| Crystal | Case | Theory | Ionization potential [eV] |
|---|---|---|---|
| LiO4Br | sheet | PBE | 8.23 |